Computed values

PdCoSi2 (P21/m, monoclinic) was studied in DFT (LDA), where its formation energy equals -0.66 eV/atom.